Simulation summary

With PBEsol, we obtain for the band of the antisymmetric Si-N stretch of NH bonded to two Si (mixed with the bend of NH bonded to two Si; motion of the slab's own bonds; 9 modes per cell) on β-Si3N4(0001) with 6.0 Cl and 6.0 NH per nm² (cell covering 1.5 square nanometres) (remark: not checked against measurements; rough, from few k-points) an infrared intensity (per cell, summed over both in-plane directions) of 2900 km/mol.
With rev-vdW-DF2, we obtain for the band of the bend of OH bonded to Si (mixed with the motion of the slab's own bonds; the 2nd highest in wavenumber of 3 such; one mode per cell) at the reacting site before the step Hf-O-H* + ZrCl4 → Hf-O-ZrCl3* + HCl (earlier: HfCl4 binds at O-H and loses Cl as HCl, then H2O replaces the grafted group's Cl with OH, releasing HCl (three times)) on α-cristobalite SiO$_2$(101) slab bearing 4.9 single silanols (≡Si-OH) per square nanometer of surface (cell covering 1.6 square nanometres) (remark: not checked against measurements) an infrared intensity (per cell, field normal to the surface) of 3.4 km/mol.
With PBEsol, we obtain for the band of the rock of CH3 bonded to N (the 2nd highest in wavenumber of 3 such; one mode per cell) at the reacting site after the step SiMe3(NMe2) → SiMe3* + NMe2* on bare Si(100), with buckled dimers (p(2×2)) (1.2 nm² cell) (remark: not checked against measurements; the product may have lower forms; rough, from few k-points) an infrared intensity (per cell, summed over both in-plane directions) of 1.3 km/mol.